compound, space group, system, theory, remark, result
breakup of the free negative ion ClO₃⁻ into ClO₂⁻ and O fragments, -, -, ωB97M-V//ωB97X-D3(BJ), not checked against measurements, dissociation energy at 0 K 3.51 eV
Ti4 cluster on freestanding monolayer MoS₂ with one in 16 top S atoms missing, -, -, r2SCAN+rVV10, "this method missed its lab check; reactions weren't searched for, so a lower one may exist", "energy of a form that breaks surface bonds, relative to the lowest intact form -3.49 eV"
the gas-phase ion-pair formation e⁻ + Ru(OAc) → Ru⁺ + OAc⁻ + e⁻, -, -, ωB97M-V//ωB97X-D3(BJ), not checked against measurements; an atom's spin-orbit lowering may be too small, thermochemical threshold energy at 0 K 7.57 eV
beta-Si3N4, P63/m, Mg on Si's site, DD-RSH-CAM, -, transition level above valence band (-1/-2) 2.18 eV; transition level below conduction band (-1/-2) 4.71 eV
OH-terminated amorphous HfO₂ (6.7 OH nm⁻²), -, "bis(ethylcyclopentadienyl)ruthenium adsorbed on a full inhibitor layer of trimethoxy(propyl)silane (bound by Si(nPr)(OMe)3 + H* → SiC5H13O2* + CH4O; 2.5 per nm²), less one molecule per cell,, 1.19 nm² cell, gas at 10 Pa", transition-state theory on HSE06-D3(BJ)//r2SCAN+rVV10, not checked against measurements; one patch of a glass that a learned potential made; with estimated vibrations, "log10 of the equilibrium fractional coverage by the intact molecule, ignoring reactions (250 °C) -4.4"
gaseous RuMe4, -, name: tetramethylruthenium, binary-encounter-Bethe (BEB) theory on Hartree-Fock orbitals with an ωB97M-V threshold, "not checked against measurements; Hartree-Fock's electronic state may differ from DFT's; may be too high, from the shift of the highest orbital", peak total electron-impact ionization cross section 20.1 Å²; electron energy at the peak of the ionization cross section 70 eV
3C-SiC (space group F-43m) doped with 1.5×10²¹ cm⁻³ P occupying 3.12% of the C sites, -, "periodic array of neutral dopants, at the undoped r2SCAN lattice, no spin-orbit coupling", DFT-r2SCAN, not checked against measurements, Fermi level above the conduction band edge (undoped host with as many electrons in jellium) 0.644 eV
hexagonal La₂O₃, -, "Fe–vacancy pair moving on the La sublattice, path: the lowest for long-range travel within one plane, charge -3", DFT-PBEsol, a rival form or path lies close; not checked against measurements, migration volume (positive if pressure raises the barrier) 6.5 Å³
the gas-phase reaction SiMe3(NMe2) + NH3 → SiMe3(NH2) + HNMe2, -, -, r2SCAN-D4//PBE0-D3(BJ), not checked against measurements, reaction enthalpy at 298 K 0.0 kJ/mol
CpNi(allyl)/SiH₃N(CH₃)₂ thermal ALD process for NiSi₂ on Si-terminated NiSi₂(111), -, "doses: 10 Pa for 2 s then 100 Pa for 10 s, with 5 s purges", a mean-field microkinetic model on RPBE//rev-vdW-DF2 (worse than guessing on published processes), "this model missed its lab check; growth from the precursor alone may be false; the model has no sink for the precursor's carbon, so any that stays limits growth; no growth of NiSi2, with solid C favoured; that may be false, as this functional puts deposition too far uphill; not yet steady", net Ni growth per cycle (200 °C) 0.0065 atoms/nm²; net Si growth per cycle (200 °C) 0.00 atoms/nm²; net Ni growth per cycle (300 °C) 0.00 atoms/nm²; net Si growth per cycle (300 °C) 0.00 atoms/nm²; net Ni growth per cycle (400 °C) 0.00 atoms/nm²; net Si growth per cycle (400 °C) 0.00 atoms/nm²
amorphous InGaZnO_x (In/Ga/Zn molar ratio 1/3/6), -, "Zn atom (bonded to 5 O at 1.96 to 2.35 Å), defect-free, quenched sample 3", DFT-r2SCAN, such values missed their lab check; a learned potential made the glass, quadrupole coupling C_Q of ⁶⁷Zn 34.3 MHz; field-gradient asymmetry η 0.81
wurtzite Al0.67Sc0.33N with Ca on 8.33% of the cation sites and Hf on 8.33% of the cation sites, -, "stress-free, one quasi-random Al24Sc16Hf4Ca4N48 cell", DFT-r2SCAN, -, static permittivity perpendicular to c (at fixed strain) 10.20; static permittivity along c (at fixed strain) 15.55